Calculated properties

dissociation of adsorbed Cp into adsorbed cyclo[CCHCHCHCH] and an adsorbed H atom on Ru(10-15) by optB88-vdW//rev-vdW-DF2 (remark: the same calculation in rev-vdW-DF2 missed its lab check) => energy barrier for the surface reaction from the adsorbed initial state 0.54 eV
reaction Mo((CH3)3CN)2(N(CH3)2)2* → Mo((CH3)3CN)(N(CH3)2)2* + (CH3)3CN* on Mo(110) precovered with 4.6 O per nm², in-plane cell area 1.75 nm² by rev-vdW-DF2 (remark: this method missed its lab check on clean surfaces' barriers) => energy barrier for the surface reaction from the adsorbed initial state 0.50 eV, saddle-point energy with respect to the gaseous reactant -3.59 eV, transition-state energy relative to that on the clean surface, both referenced to the gas phase 0.63 eV
dissociation of adsorbed Al(N(CH3)3) into adsorbed Al and adsorbed N(CH3)3 on the Al-terminated Al3Ti(110) surface by optB88-vdW//rev-vdW-DF2 (remark: the same calculation in rev-vdW-DF2 missed its lab check) => energy barrier for the surface reaction from the adsorbed initial state 0.48 eV
the reaction cyclo[CH(SiCl2)CHCHCHCH]* → cyclo[CH(SiCl)CHCHCHCH]* + Cl* on Si-terminated C54-TiSi2(111) by RPBE//rev-vdW-DF2 => energy barrier for the surface reaction from the adsorbed initial state 0.07 eV
the reaction CH3CH2OH* → CH2CH2OH* + H* on Rh(111) precovered with 9.9 CO per nm², 1.01 nm² cell by optB88-vdW//rev-vdW-DF2 (remark: the same calculation in rev-vdW-DF2 missed its lab check on clean surfaces' barriers) => energy barrier for the surface reaction from the adsorbed initial state 1.17 eV, reverse activation barrier from the separately adsorbed products 0.48 eV, transition-state energy relative to that on the clean surface, both referenced to the gas phase 0.39 eV
dissociation of adsorbed CH3CH into CH3C* and H* on Si-terminated Mo5Si3(110) by rev-vdW-DF2 (remark: this method missed its lab check) => energy barrier for the surface reaction from the adsorbed initial state 0.56 eV
reaction Ta((CH3)3CN)(N(CH3)2)3(NH3)* → Ta((CH3)3CN)(N(CH3)2)3(NH2)* + H* on N-terminated ε-TaN(10-11) by rev-vdW-DF2 (remark: this method missed its lab check; further bonds break past the saddle) => energy barrier for the surface reaction from the adsorbed initial state 0.40 eV
*CH3CH → *CH2CH + *H over Pt(111) by rev-vdW-DF2 (remark: this method missed its lab check) => energy barrier for the surface reaction from the adsorbed initial state 0.56 eV
reaction Ir(CH2CHCHCH2)(Cp)* → Ir(CH2CHCCH2)(Cp)* + H* on Ir(111) by r²SCAN+rVV10//rev-vdW-DF2 (remark: the same calculation in rev-vdW-DF2 missed its lab check) => energy barrier for the surface reaction from the adsorbed initial state 0.29 eV, saddle-point energy with respect to the gaseous reactant -1.04 eV
CH2C(CH)CH2(a) → CH2CCH2(a) + CH(a) at the Si-terminated WSi2(112) surface, tetragonal polymorph by RPBE//rev-vdW-DF2 (remark: the barrier may be too low, as DFT didn't follow the whole path) => energy barrier for the surface reaction from the adsorbed initial state 1.55 eV
SiCl2CH2CHCH2* → CH2CHCH2* + SiCl2* on Si-terminated IrSi(011) (b < a < c) by RPBE//rev-vdW-DF2 => energy barrier for the surface reaction from the adsorbed initial state 0.78 eV
*CH2CH → *C2H2 + *H on theta-CuAl2(001) (Al-terminated) by r²SCAN+rVV10//rev-vdW-DF2 (remark: the same calculation in rev-vdW-DF2 missed its lab check) => energy barrier for the surface reaction from the adsorbed initial state 1.33 eV